Relaxed structures from a DFT study of AlI3 adsorbed on Al-terminated γ-TiAl(110) precovered with 3.7 CH3CH(CH3)O per nm²

They can include metastable forms and reference structures, such as a clean host or a free molecule. Learned potentials proposed many of the starting structures, and made any amorphous part.

A slab (Al49C15H35I3O5Ti36), relaxed in rev-vdW-DF2 with the first 48 atoms held:
143
Lattice="12.1905 0 0 -4.0635 11.2331 0 0 0 27.5" pbc="T T F"
Al 0 1.404 6
Al 4.064 1.404 6
Al 8.127 1.404 6
Al 0 4.212 6
Al 4.064 4.212 6
Al 8.127 4.212 6
Al 0 7.021 6
Al 4.064 7.021 6
Al 8.127 7.021 6
Al 0 9.829 6
Al 4.064 9.829 6
Al 8.127 9.829 6
Ti 2.032 0 7.404
Ti 6.095 0 7.404
Ti 10.159 0 7.404
Ti 2.032 2.808 7.404
Ti 6.095 2.808 7.404
Ti 10.159 2.808 7.404
Ti -2.032 5.617 7.404
Ti 2.032 5.617 7.404
Ti 6.095 5.617 7.404
Ti -2.032 8.425 7.404
Ti 2.032 8.425 7.404
Ti 6.095 8.425 7.404
Al 0 1.404 8.808
Al 4.064 1.404 8.808
Al 8.127 1.404 8.808
Al 0 4.212 8.808
Al 4.064 4.212 8.808
Al 8.127 4.212 8.808
Al 0 7.021 8.808
Al 4.064 7.021 8.808
Al 8.127 7.021 8.808
Al 0 9.829 8.808
Al 4.064 9.829 8.808
Al 8.127 9.829 8.808
Ti 2.032 0 10.212
Ti 6.095 0 10.212
Ti 10.159 0 10.212
Ti 2.032 2.808 10.212
Ti 6.095 2.808 10.212
Ti 10.159 2.808 10.212
Ti -2.032 5.617 10.212
Ti 2.032 5.617 10.212
Ti 6.095 5.617 10.212
Ti -2.032 8.425 10.212
Ti 2.032 8.425 10.212
Ti 6.095 8.425 10.212
Al 0.004 1.387 11.634
Al 4.06 1.423 11.633
Al 8.124 1.411 11.636
Al 0.01 4.193 11.599
Al 8.126 4.222 11.612
Al 0 7.05 11.579
Al 4.081 6.996 11.642
Al 8.115 7.005 11.603
Al 4.058 9.792 11.626
Al 8.127 9.825 11.634
Al -0.012 9.873 11.64
Al 4.064 4.207 11.661
Ti -1.97 5.65 12.863
Ti 2 5.638 12.929
Ti 6.178 0.049 13.045
Ti 10.172 2.779 12.985
Ti 1.956 8.434 12.985
Ti 6.14 8.363 12.989
Ti -2 8.466 13.032
Ti 6.035 11.172 13.015
Ti 2.027 2.818 13.094
Ti 6.13 2.869 13.116
Ti -2.095 11.225 13.135
Ti 6.074 5.5 13.227
Al 8.436 4.269 14.245
Al 4.052 1.391 14.289
Al 8.182 6.986 14.273
Al -0.108 1.397 14.355
Al -0.015 4.191 14.409
Al -0.025 7.026 14.414
Al 4.015 9.813 14.401
Al 8.007 9.772 14.471
Al 0.1 9.852 14.457
Al 8.248 1.392 14.663
Al 3.592 4.27 14.758
O 5.479 4.251 14.884
Al 3.245 7.174 15.054
O -0.304 5.587 15.687
Al -2.076 11.22 15.797
O 3.988 8.653 15.917
H 7.104 3.55 15.952
C 6.103 3.953 16.207
H 9.97 5.044 16.23
O 3.353 5.66 16.15
O 8.139 1.463 16.423
H 6.778 5.981 16.404
H -1.966 7.534 16.437
H 5.615 1.858 16.498
C -1.338 5.487 16.737
H 10.714 0.953 16.767
H 4.255 2.96 16.839
H 1.313 7.313 16.804
H 5.352 9.923 16.775
C 5.348 2.842 16.91
H 9.339 3.051 16.957
H 1.684 4.801 17.013
C 6.279 5.212 17.016
C 4.588 9.225 17.159
I 8.33 9.625 17.25
I 0.081 10.177 17.248
C 2.455 5.516 17.332
C -1.721 6.846 17.258
H 3.112 10.805 17.347
C 8.976 2.091 17.384
H -0.585 3.577 17.449
H 5.322 5.605 17.356
H 6.057 7.666 17.426
I 1.693 1.905 17.583
C 10.181 1.219 17.692
C 1.833 6.855 17.66
C -0.894 4.554 17.841
H 6.914 5.009 17.892
H 9.569 6.752 17.884
H -0.931 7.306 17.866
C 3.556 10.004 17.948
H 5.591 2.826 17.981
H 2.593 7.553 18.017
C 5.275 8.174 17.995
H 9.866 0.286 18.178
H 2.763 9.363 18.349
H 10.89 1.718 18.365
H 3.671 4.029 18.399
H -0.061 4.973 18.421
H 4.565 7.437 18.387
H 10.456 4.396 18.534
H 1.093 6.743 18.463
H 7.495 3.199 18.574
C 3.16 4.979 18.569
C 8.224 2.39 18.684
H 4.061 10.473 18.806
H 5.751 8.667 18.855
H 7.691 1.493 19.03
H 3.873 5.703 18.987
H 2.39 4.796 19.335
H 8.936 2.688 19.469

A slab (Al49C15H35I3O5Ti36), relaxed in rev-vdW-DF2 with the first 48 atoms held:
143
Lattice="12.1905 0 0 -4.0635 11.2331 0 0 0 27.5" pbc="T T F"
Al 0 1.404 6
Al 4.064 1.404 6
Al 8.127 1.404 6
Al 0 4.212 6
Al 4.064 4.212 6
Al 8.127 4.212 6
Al 0 7.021 6
Al 4.064 7.021 6
Al 8.127 7.021 6
Al 0 9.829 6
Al 4.064 9.829 6
Al 8.127 9.829 6
Ti 2.032 0 7.404
Ti 6.095 0 7.404
Ti 10.159 0 7.404
Ti 2.032 2.808 7.404
Ti 6.095 2.808 7.404
Ti 10.159 2.808 7.404
Ti -2.032 5.617 7.404
Ti 2.032 5.617 7.404
Ti 6.095 5.617 7.404
Ti -2.032 8.425 7.404
Ti 2.032 8.425 7.404
Ti 6.095 8.425 7.404
Al 0 1.404 8.808
Al 4.064 1.404 8.808
Al 8.127 1.404 8.808
Al 0 4.212 8.808
Al 4.064 4.212 8.808
Al 8.127 4.212 8.808
Al 0 7.021 8.808
Al 4.064 7.021 8.808
Al 8.127 7.021 8.808
Al 0 9.829 8.808
Al 4.064 9.829 8.808
Al 8.127 9.829 8.808
Ti 2.032 0 10.212
Ti 6.095 0 10.212
Ti 10.159 0 10.212
Ti 2.032 2.808 10.212
Ti 6.095 2.808 10.212
Ti 10.159 2.808 10.212
Ti -2.032 5.617 10.212
Ti 2.032 5.617 10.212
Ti 6.095 5.617 10.212
Ti -2.032 8.425 10.212
Ti 2.032 8.425 10.212
Ti 6.095 8.425 10.212
Al 0.003 1.405 11.614
Al 4.059 1.413 11.604
Al 8.124 1.408 11.607
Al 0.021 4.223 11.64
Al 4.041 4.2 11.625
Al 8.14 4.214 11.616
Al 0.024 7.017 11.646
Al 4.042 7.019 11.636
Al 8.13 7.029 11.63
Al 0.006 9.819 11.62
Al 4.04 9.826 11.615
Al 8.128 9.828 11.616
Ti 10.138 -0.001 12.897
Ti 6.055 5.606 12.939
Ti 2.052 0.016 12.956
Ti 2.021 2.801 13.036
Ti 6.132 2.788 12.974
Ti 10.181 2.823 13.028
Ti -2.003 5.639 12.965
Ti -2.017 8.44 13.046
Ti 6.058 8.429 13.022
Ti 1.97 11.217 12.953
Ti 2.052 8.402 13.084
Ti 2.082 5.618 13.176
Al 0.009 1.433 14.43
Al 8.151 1.444 14.368
Al -0.057 4.21 14.394
Al 4.134 4.184 14.421
Al 8.112 4.189 14.369
Al -0.092 7.042 14.438
Al 8.062 7.055 14.386
Al 4.061 9.842 14.423
Al 8.101 9.811 14.354
Al 4.225 7.028 14.518
Al 0.017 9.805 14.49
Al 4.202 1.351 14.782
O 8.36 5.616 15.592
O 7.796 11.218 15.611
O 8.001 0.08 15.668
Al 2.019 5.744 15.803
O 4.336 2.891 15.853
O -0.126 11.078 15.928
H -1.969 6.115 16.321
H 10 0.299 16.42
H 6.264 4.791 16.374
H -2.769 10.266 16.449
H 6.457 9.066 16.553
H 6.314 0.721 16.672
H 9.836 3.654 16.682
C 9.275 5.744 16.746
H 6.828 3.151 16.794
C 6.907 11.189 16.793
C 7.274 0.239 16.936
H -1.571 9.022 16.888
H 2.314 9.494 16.915
C 6.155 3.968 17.089
H 2.692 0.821 17.247
C 4.734 3.473 17.162
H 8.582 7.737 17.164
C -1.986 10.001 17.155
C -0.908 11.055 17.192
H 4.06 4.328 17.271
I 4.266 6.89 17.345
I 0.409 7.3 17.347
C 6.765 9.781 17.333
H 8.526 1.972 17.39
I 1.251 3.729 17.387
C 9.535 4.416 17.419
H 11.366 1.953 17.539
C 2.997 10.104 17.522
H 3.964 9.594 17.576
C 8.697 6.778 17.686
C 11.489 0.909 17.85
H 7.692 9.431 17.8
C 8.063 1.117 17.896
H 8.659 4.066 17.98
H 0.361 0.73 18.059
H 6.46 4.343 18.078
H 10.373 4.54 18.123
H 7.71 6.468 18.061
H 5.989 9.772 18.113
H -2.426 9.913 18.161
H 4.967 0.113 18.381
H 8.852 0.538 18.39
H 3.551 2.147 18.428
C 4.534 2.622 18.39
C -0.036 10.801 18.412
H 5.326 1.877 18.508
H 9.376 6.935 18.538
H 0.189 9.734 18.514
H 2.601 10.154 18.545
H 7.399 1.505 18.682
H 10.934 0.771 18.79
H 4.597 3.305 19.253
H -0.587 11.123 19.31

A slab (Al49C15H35I3O5Ti36), relaxed in rev-vdW-DF2 with the first 48 atoms held:
143
Lattice="12.1905 0 0 -4.0635 11.2331 0 0 0 27.5" pbc="T T F"
Al 0 1.404 6
Al 4.064 1.404 6
Al 8.127 1.404 6
Al 0 4.212 6
Al 4.064 4.212 6
Al 8.127 4.212 6
Al 0 7.021 6
Al 4.064 7.021 6
Al 8.127 7.021 6
Al 0 9.829 6
Al 4.064 9.829 6
Al 8.127 9.829 6
Ti 2.032 0 7.404
Ti 6.095 0 7.404
Ti 10.159 0 7.404
Ti 2.032 2.808 7.404
Ti 6.095 2.808 7.404
Ti 10.159 2.808 7.404
Ti -2.032 5.617 7.404
Ti 2.032 5.617 7.404
Ti 6.095 5.617 7.404
Ti -2.032 8.425 7.404
Ti 2.032 8.425 7.404
Ti 6.095 8.425 7.404
Al 0 1.404 8.808
Al 4.064 1.404 8.808
Al 8.127 1.404 8.808
Al 0 4.212 8.808
Al 4.064 4.212 8.808
Al 8.127 4.212 8.808
Al 0 7.021 8.808
Al 4.064 7.021 8.808
Al 8.127 7.021 8.808
Al 0 9.829 8.808
Al 4.064 9.829 8.808
Al 8.127 9.829 8.808
Ti 2.032 0 10.212
Ti 6.095 0 10.212
Ti 10.159 0 10.212
Ti 2.032 2.808 10.212
Ti 6.095 2.808 10.212
Ti 10.159 2.808 10.212
Ti -2.032 5.617 10.212
Ti 2.032 5.617 10.212
Ti 6.095 5.617 10.212
Ti -2.032 8.425 10.212
Ti 2.032 8.425 10.212
Ti 6.095 8.425 10.212
Al 0.003 1.384 11.592
Al 4.053 1.442 11.585
Al 0.026 4.18 11.593
Al 4.057 4.239 11.621
Al 0.009 7.005 11.589
Al 4.064 7.064 11.648
Al -0.024 9.828 11.579
Al 8.131 9.797 11.643
Al 8.134 1.418 11.663
Al 8.121 4.213 11.697
Al 8.116 6.985 11.655
Al 4.082 9.848 11.672
Ti 2.029 0.023 12.935
Ti 6.003 0.059 12.864
Ti 2.091 2.837 12.985
Ti -1.872 5.547 12.958
Ti 2.035 5.617 13.011
Ti -1.993 8.347 13.016
Ti 1.926 8.427 12.973
Ti 10.212 2.752 13.076
Ti 5.988 2.886 13.13
Ti 5.947 5.656 13.102
Ti 6.174 11.184 13.13
Ti 6.116 8.449 13.213
Al 0.156 1.433 14.274
Al 4.055 1.409 14.437
Al 8.068 1.451 14.413
Al 0.07 4.182 14.4
Al 8.093 4.183 14.444
Al 8.292 6.947 14.389
Al 0.025 6.982 14.353
Al 3.959 7.089 14.379
Al 0.022 9.789 14.391
Al 3.668 9.814 14.405
Al 8.499 9.805 14.4
Al 3.813 4.267 14.721
O 6.683 9.816 14.882
O 8.365 5.596 15.739
O -0.058 11.157 15.685
O 3.835 11.229 15.66
H 10.288 5.015 16.21
C 6.394 9.794 16.335
H 5.684 4.875 16.368
H 5.303 9.814 16.411
H 6.531 7.631 16.463
H 10.653 0.715 16.557
H -2.142 7.489 16.62
H 6.284 0.695 16.715
H 2.06 9.438 16.669
H 1.753 0.799 16.79
O 3.708 4.424 16.774
C 9.423 5.428 16.757
C 7.178 0.091 16.938
H 5.626 2.545 16.909
H 8.082 11.026 16.904
C 6.911 8.528 16.976
H 8.009 8.508 16.97
H -1.893 9.585 17.009
C 6.984 11.022 16.999
H 3.056 1.96 17.096
C -0.398 11.128 17.111
H -0.236 8.956 17.213
I 0.194 3.378 17.281
H 8.64 3.5 17.306
C 5.108 4.588 17.269
C 2.658 0.976 17.386
C -2.36 6.735 17.39
C 2.707 9.946 17.399
C -0.924 9.764 17.5
H 8.555 1.649 17.584
H 3.587 9.308 17.573
H 4.595 0.108 17.664
C 5.601 3.244 17.758
C 8.942 4.439 17.79
H 4.783 6.645 17.861
C 8.025 0.781 17.992
Al 2.382 4.543 18.016
H -1.438 6.575 17.97
H 6.582 8.499 18.027
H 9.059 7.115 18.076
H 6.758 11.014 18.076
H 6.617 3.334 18.159
H 8.086 4.848 18.345
C 5.216 5.722 18.272
H 8.766 0.091 18.415
I 1.6 6.914 18.405
H 2.168 10.011 18.356
H 2.393 1.013 18.452
H 9.743 4.216 18.51
H 6.28 5.908 18.481
H 4.958 2.839 18.551
H -1.07 9.713 18.591
H 7.38 1.124 18.815
H 4.726 5.494 19.231
I 2.792 3.508 20.33

A slab (Al49C15H35I3O5Ti36), relaxed in rev-vdW-DF2 with the first 48 atoms held:
143
Lattice="12.1905 0 0 -4.0635 11.2331 0 0 0 27.5" pbc="T T F"
Al 0 1.404 6
Al 4.064 1.404 6
Al 8.127 1.404 6
Al 0 4.212 6
Al 4.064 4.212 6
Al 8.127 4.212 6
Al 0 7.021 6
Al 4.064 7.021 6
Al 8.127 7.021 6
Al 0 9.829 6
Al 4.064 9.829 6
Al 8.127 9.829 6
Ti 2.032 0 7.404
Ti 6.095 0 7.404
Ti 10.159 0 7.404
Ti 2.032 2.808 7.404
Ti 6.095 2.808 7.404
Ti 10.159 2.808 7.404
Ti -2.032 5.617 7.404
Ti 2.032 5.617 7.404
Ti 6.095 5.617 7.404
Ti -2.032 8.425 7.404
Ti 2.032 8.425 7.404
Ti 6.095 8.425 7.404
Al 0 1.404 8.808
Al 4.064 1.404 8.808
Al 8.127 1.404 8.808
Al 0 4.212 8.808
Al 4.064 4.212 8.808
Al 8.127 4.212 8.808
Al 0 7.021 8.808
Al 4.064 7.021 8.808
Al 8.127 7.021 8.808
Al 0 9.829 8.808
Al 4.064 9.829 8.808
Al 8.127 9.829 8.808
Ti 2.032 0 10.212
Ti 6.095 0 10.212
Ti 10.159 0 10.212
Ti 2.032 2.808 10.212
Ti 6.095 2.808 10.212
Ti 10.159 2.808 10.212
Ti -2.032 5.617 10.212
Ti 2.032 5.617 10.212
Ti 6.095 5.617 10.212
Ti -2.032 8.425 10.212
Ti 2.032 8.425 10.212
Ti 6.095 8.425 10.212
Al 0.003 1.384 11.592
Al 4.053 1.442 11.584
Al 0.026 4.18 11.593
Al 4.057 4.239 11.621
Al 0.009 7.005 11.589
Al 4.064 7.064 11.648
Al -0.025 9.828 11.579
Al 8.131 9.797 11.643
Al 8.134 1.418 11.663
Al 8.122 4.213 11.697
Al 8.116 6.985 11.655
Al 4.082 9.848 11.672
Ti 2.029 0.022 12.935
Ti 6.002 0.059 12.864
Ti 2.091 2.837 12.985
Ti -1.872 5.547 12.958
Ti 2.036 5.617 13.011
Ti -1.993 8.347 13.016
Ti 1.926 8.427 12.973
Ti 10.213 2.751 13.076
Ti 5.987 2.886 13.131
Ti 5.947 5.655 13.102
Ti 6.174 11.184 13.13
Ti 6.117 8.449 13.213
Al 0.157 1.432 14.275
Al 4.054 1.408 14.437
Al 8.068 1.451 14.412
Al 0.071 4.182 14.4
Al 8.094 4.182 14.444
Al 8.291 6.946 14.389
Al 0.025 6.982 14.353
Al 3.959 7.09 14.379
Al 0.021 9.789 14.391
Al 3.67 9.813 14.403
Al 8.499 9.805 14.401
Al 3.813 4.267 14.72
O 6.684 9.816 14.882
O 8.365 5.595 15.74
O -0.059 11.157 15.686
O 3.834 11.229 15.659
H 10.289 5.018 16.209
C 6.393 9.795 16.336
H 5.686 4.878 16.366
H 5.302 9.809 16.411
H 6.538 7.633 16.466
H 10.644 0.717 16.555
H -2.145 7.49 16.62
H 6.278 0.69 16.71
H 2.06 9.432 16.663
H 1.751 0.796 16.789
O 3.71 4.425 16.774
C 9.424 5.428 16.756
C 7.173 0.088 16.935
H 5.629 2.547 16.905
H 8.075 11.034 16.905
C 6.915 8.531 16.977
H 8.013 8.516 16.972
H -1.893 9.583 17.01
C 6.977 11.025 16.999
H 3.053 1.959 17.096
C -0.4 11.127 17.112
H -0.236 8.954 17.214
I 0.196 3.379 17.28
H 8.649 3.498 17.306
C 5.11 4.589 17.268
C 2.655 0.974 17.386
C -2.361 6.736 17.39
C 2.704 9.942 17.395
C -0.924 9.763 17.501
H 8.541 1.651 17.586
H 3.586 9.306 17.571
H 4.594 0.108 17.665
C 5.604 3.245 17.755
C 8.946 4.437 17.79
H 4.786 6.646 17.862
C 8.014 0.78 17.992
Al 2.385 4.543 18.017
H -1.438 6.577 17.97
H 6.585 8.502 18.029
H 9.057 7.113 18.077
H 6.75 11.018 18.075
H 6.62 3.336 18.155
H 8.088 4.843 18.343
C 5.218 5.723 18.272
H 8.758 0.092 18.415
I 1.601 6.912 18.412
H 2.163 10.006 18.351
H 2.39 1.011 18.452
H 4.962 2.839 18.548
H 9.747 4.218 18.51
H 6.282 5.908 18.48
H -1.069 9.711 18.591
H 7.366 1.118 18.815
H 4.729 5.494 19.231
I 2.796 3.503 20.329

A slab (Al49C15H35I3O5Ti36), relaxed in rev-vdW-DF2 with the first 48 atoms held:
143
Lattice="12.1905 0 0 -4.0635 11.2331 0 0 0 27.5" pbc="T T F"
Al 0 1.404 6
Al 4.064 1.404 6
Al 8.127 1.404 6
Al 0 4.212 6
Al 4.064 4.212 6
Al 8.127 4.212 6
Al 0 7.021 6
Al 4.064 7.021 6
Al 8.127 7.021 6
Al 0 9.829 6
Al 4.064 9.829 6
Al 8.127 9.829 6
Ti 2.032 0 7.404
Ti 6.095 0 7.404
Ti 10.159 0 7.404
Ti 2.032 2.808 7.404
Ti 6.095 2.808 7.404
Ti 10.159 2.808 7.404
Ti -2.032 5.617 7.404
Ti 2.032 5.617 7.404
Ti 6.095 5.617 7.404
Ti -2.032 8.425 7.404
Ti 2.032 8.425 7.404
Ti 6.095 8.425 7.404
Al 0 1.404 8.808
Al 4.064 1.404 8.808
Al 8.127 1.404 8.808
Al 0 4.212 8.808
Al 4.064 4.212 8.808
Al 8.127 4.212 8.808
Al 0 7.021 8.808
Al 4.064 7.021 8.808
Al 8.127 7.021 8.808
Al 0 9.829 8.808
Al 4.064 9.829 8.808
Al 8.127 9.829 8.808
Ti 2.032 0 10.212
Ti 6.095 0 10.212
Ti 10.159 0 10.212
Ti 2.032 2.808 10.212
Ti 6.095 2.808 10.212
Ti 10.159 2.808 10.212
Ti -2.032 5.617 10.212
Ti 2.032 5.617 10.212
Ti 6.095 5.617 10.212
Ti -2.032 8.425 10.212
Ti 2.032 8.425 10.212
Ti 6.095 8.425 10.212
Al 0.001 1.414 11.622
Al 4.053 1.41 11.63
Al 8.132 1.411 11.63
Al 0.004 4.205 11.607
Al 4.064 4.199 11.618
Al 8.129 4.196 11.617
Al 0.001 7.034 11.616
Al 4.065 7.035 11.618
Al 8.132 7.027 11.607
Al -0.01 9.825 11.629
Al 4.068 9.824 11.627
Al 8.128 9.819 11.622
Ti 6.084 0.003 12.924
Ti -2.019 5.617 12.91
Ti 2.042 5.611 12.913
Ti 6.109 5.62 12.911
Ti 10.193 0 12.984
Ti 2.037 2.809 13.05
Ti 10.153 2.811 13.046
Ti 6.095 8.419 13.041
Ti -2.081 11.232 12.977
Ti 6.087 2.813 13.062
Ti -2.019 8.425 13.053
Ti 2.017 8.419 13.055
Al -0.004 1.398 14.364
Al 4.101 1.417 14.438
Al 8.105 1.439 14.423
Al -0.029 4.182 14.409
Al 4.047 4.208 14.432
Al 8.111 4.212 14.416
Al -0.01 7.019 14.435
Al 4.04 7.031 14.413
Al 8.106 7.047 14.401
Al 0.053 9.821 14.436
Al 4.039 9.788 14.396
Al 8.12 9.831 14.364
O 4.032 11.211 15.64
O 3.892 0.003 15.727
O 0.121 5.575 15.716
O 4.188 5.641 15.721
O 8.249 5.643 15.706
H -2.13 11.051 16.39
H 2.01 5.3 16.523
H 6.098 5.615 16.528
H -2.039 5.679 16.532
C -1.125 11.18 16.84
C 0.987 5.478 16.895
C 5.06 5.669 16.899
C 9.106 5.662 16.887
H 2.749 2.102 16.951
H 1.306 7.621 17.03
H 5.155 7.836 17.013
H 5.987 0.574 17.136
H 9.135 3.512 17.116
H 9.001 7.839 17.059
H -0.881 9.048 17.103
C 3.97 11.115 17.095
H 0.53 3.367 17.157
H 4.945 3.525 17.187
H 3.687 10.068 17.318
H 6.094 10.705 17.265
H 9.728 1.193 17.416
H 7.197 1.86 17.388
C 6.948 0.81 17.613
C 2.973 1.251 17.614
C 4.855 6.981 17.641
C 9.41 0.17 17.672
C 0.536 4.3 17.744
C 8.857 4.404 17.7
C 0.94 6.789 17.655
C 8.82 6.936 17.667
C -0.795 9.972 17.696
C 4.765 4.451 17.757
H 3.8 7.107 17.929
H 7.796 4.325 17.985
H -0.088 7.014 17.979
H 7.778 6.958 18.023
H 3.957 1.412 18.081
H -0.476 4.467 18.144
H 3.72 4.453 18.102
H 0.23 10.039 18.094
H 2.211 1.229 18.409
H 9.518 6.988 18.528
H -1.496 9.904 18.543
H 1.223 4.161 18.594
H 5.42 4.441 18.642
H 9.459 4.409 18.622
H 1.569 6.731 18.557
H 5.464 6.999 18.559
H 6.845 0.706 18.705
H 9.39 0.07 18.768
I 7.915 9.829 20.295
Al 8.742 7.555 20.85
I 7.112 5.746 21.346
I -1.041 7.189 21.344

A slab (Al49C15H35I3O5Ti36), relaxed in rev-vdW-DF2 with the first 48 atoms held:
143
Lattice="12.1905 0 0 -4.0635 11.2331 0 0 0 27.5" pbc="T T F"
Al 0 1.404 6
Al 4.064 1.404 6
Al 8.127 1.404 6
Al 0 4.212 6
Al 4.064 4.212 6
Al 8.127 4.212 6
Al 0 7.021 6
Al 4.064 7.021 6
Al 8.127 7.021 6
Al 0 9.829 6
Al 4.064 9.829 6
Al 8.127 9.829 6
Ti 2.032 0 7.404
Ti 6.095 0 7.404
Ti 10.159 0 7.404
Ti 2.032 2.808 7.404
Ti 6.095 2.808 7.404
Ti 10.159 2.808 7.404
Ti -2.032 5.617 7.404
Ti 2.032 5.617 7.404
Ti 6.095 5.617 7.404
Ti -2.032 8.425 7.404
Ti 2.032 8.425 7.404
Ti 6.095 8.425 7.404
Al 0 1.404 8.808
Al 4.064 1.404 8.808
Al 8.127 1.404 8.808
Al 0 4.212 8.808
Al 4.064 4.212 8.808
Al 8.127 4.212 8.808
Al 0 7.021 8.808
Al 4.064 7.021 8.808
Al 8.127 7.021 8.808
Al 0 9.829 8.808
Al 4.064 9.829 8.808
Al 8.127 9.829 8.808
Ti 2.032 0 10.212
Ti 6.095 0 10.212
Ti 10.159 0 10.212
Ti 2.032 2.808 10.212
Ti 6.095 2.808 10.212
Ti 10.159 2.808 10.212
Ti -2.032 5.617 10.212
Ti 2.032 5.617 10.212
Ti 6.095 5.617 10.212
Ti -2.032 8.425 10.212
Ti 2.032 8.425 10.212
Ti 6.095 8.425 10.212
Al 0.001 1.414 11.621
Al 4.053 1.41 11.63
Al 8.132 1.411 11.629
Al 0.004 4.205 11.607
Al 4.064 4.199 11.618
Al 8.129 4.196 11.616
Al 0.001 7.034 11.615
Al 4.065 7.035 11.618
Al 8.132 7.028 11.606
Al -0.01 9.824 11.629
Al 4.068 9.824 11.627
Al 8.128 9.819 11.621
Ti 6.084 0.003 12.923
Ti -2.02 5.618 12.909
Ti 2.042 5.612 12.913
Ti 6.108 5.62 12.91
Ti 1.983 -0.001 12.976
Ti 10.193 0 12.984
Ti 2.037 2.81 13.05
Ti 10.153 2.812 13.045
Ti 6.094 8.419 13.041
Ti 6.087 2.813 13.062
Ti -2.019 8.425 13.052
Ti 2.017 8.42 13.056
Al -0.004 1.399 14.362
Al 4.103 1.416 14.438
Al 8.104 1.44 14.421
Al -0.029 4.183 14.408
Al 4.047 4.208 14.432
Al 8.112 4.212 14.416
Al -0.011 7.02 14.434
Al 4.04 7.031 14.413
Al 8.105 7.049 14.4
Al 0.052 9.821 14.436
Al 4.037 9.788 14.398
Al 8.12 9.832 14.364
O 4.047 11.214 15.64
O 3.889 0.003 15.728
O 0.116 5.576 15.715
O 4.185 5.64 15.721
O 8.244 5.645 15.705
H -2.137 11.077 16.382
H 2.005 5.317 16.528
H 6.093 5.627 16.531
H -2.048 5.694 16.54
C -1.132 11.187 16.837
C 0.978 5.483 16.897
C 5.055 5.671 16.901
C 9.096 5.669 16.889
H 2.771 2.111 16.96
H 1.277 7.628 17.041
H 5.132 7.838 17.024
H 9.136 3.519 17.112
H 8.97 7.844 17.066
H -0.923 9.05 17.089
C 4.021 11.13 17.097
H 6.01 0.5 17.169
H 0.543 3.366 17.152
H 4.958 3.525 17.181
H 6.163 10.811 17.233
H 3.79 10.074 17.336
H 9.729 1.282 17.361
H 7.167 1.839 17.391
C 9.458 0.252 17.641
C 6.969 0.781 17.628
C 2.984 1.253 17.618
C 4.837 6.978 17.648
C 0.535 4.298 17.741
C 8.852 4.407 17.699
C 0.915 6.792 17.661
C 8.796 6.939 17.671
C -0.827 9.97 17.688
C 4.768 4.447 17.753
H 3.78 7.095 17.933
H 7.792 4.322 17.982
H -0.117 7.007 17.979
H 7.753 6.951 18.025
H 3.97 1.398 18.085
H 3.722 4.438 18.096
H -0.48 4.453 18.134
H 0.197 10.018 18.094
H 2.221 1.238 18.414
H 9.492 6.995 18.535
H -1.534 9.907 18.529
H 1.219 4.165 18.594
H 5.42 4.441 18.641
H 9.453 4.413 18.622
H 1.54 6.736 18.566
H 5.443 6.997 18.567
H 9.463 0.173 18.74
H 6.889 0.681 18.722
I 7.875 9.813 20.299
Al 8.72 7.547 20.855
I -1.059 7.2 21.343
I 7.104 5.726 21.353
